Simulation summary

According to r2SCAN+rVV10, In<sub>3</sub>Sn<sub>2</sub>GeTe<sub>6</sub> (space group C2/m) has a DOS at the Fermi level of 0.40 per eV per atom.